Compound & Case & Theory & Remark & Result \\
\hline
gas-phase reaction Mo(Me-amd)3 → Mo(Me-amd)2 + Me-amd & Me-amd: N,N'-dimethylacetamidinato & ωB97M(2)//PBE0-D3(BJ) & not checked against measurements & bond dissociation enthalpy at 298 K 354.9 kJ/mol \\
gas-phase reaction Ti(NMe2)4(AsH3) → Ti(NMe2)4 + AsH3 & - & r2SCAN-D4//PBE0-D3(BJ) & not checked against measurements; a ligand is only loosely held & bond dissociation enthalpy at 298 K 9.4 kJ/mol \\
the gas-phase reaction Be(OtBu)2 → Be(OtBu) + OtBu & - & r2SCAN-D4//PBE0-D3(BJ) & not checked against measurements & bond dissociation enthalpy at 298 K 486.7 kJ/mol \\
gas-phase reaction Ru(CO)4(PF3) → Ru(CO)4 + PF3 & - & ωB97M(2)//PBE0-D3(BJ) & this method missed its lab check & bond dissociation enthalpy at 298 K 151.5 kJ/mol \\
gas-phase reaction Mo(NEtMe)6 → Mo(NEtMe)5 + NEtMe & - & PBE0-D3(BJ) & not checked against measurements; the functionals disagree widely & bond dissociation enthalpy at 298 K 118.3 kJ/mol; ΔrS(298 K, 1 bar) 256 J/(mol K) \\
gas-phase reaction LaF → La + F & - & ωB97M(2)//PBE0-D3(BJ) & not checked against measurements; spin-orbit coupling is treated only roughly; a ground state's spin is unsure & bond dissociation enthalpy at 298 K 651.5 kJ/mol \\
gas-phase reaction InH2 → InH + H & - & ωB97M(2)//PBE0-D3(BJ) & not checked against measurements & bond dissociation enthalpy at 298 K 143.4 kJ/mol \\
gas-phase reaction PH2(NH2) → PH2 + NH2 & - & PBE0-D3(BJ) & not checked against measurements & bond dissociation enthalpy at 298 K 311.4 kJ/mol; ΔrS(298 K, 1 bar) 148 J/(mol K) \\
the gas-phase reaction Sb(nPr)3 → Sb(nPr)2 + nPr & - & ωB97M-V//PBE0-D3(BJ) & - & bond dissociation enthalpy at 298 K 237.0 kJ/mol; Gibbs free energy of reaction at 298 K and 1 bar 176 kJ/mol; Gibbs free energy of reaction at 500 K and 1 bar 133 kJ/mol; Gibbs free energy of reaction at 700 K and 1 bar 90 kJ/mol \\
gas-phase reaction ZnCl(OSiH3) → ZnCl + OSiH3 & - & ωB97M-V//PBE0-D3(BJ) & not checked against measurements & bond dissociation enthalpy at 298 K 422.3 kJ/mol; Gibbs free energy of reaction at 298 K and 1 bar 378 kJ/mol; Gibbs free energy of reaction at 500 K and 1 bar 346 kJ/mol; Gibbs free energy of reaction at 700 K and 1 bar 314 kJ/mol \\
the gas-phase reaction Cr(CO)5(PEt3) → Cr(CO)4(PEt3) + CO & - & CCSD(T)//PBE0-D3(BJ) & the program warned about an electronic state & bond dissociation enthalpy at 298 K 182.8 kJ/mol \\
the gas-phase reaction SiCl2(NH2Me) → SiCl2 + MeNH2 & - & ωB97M(2)//PBE0-D3(BJ) & not checked against measurements & bond dissociation enthalpy at 298 K 108.9 kJ/mol \\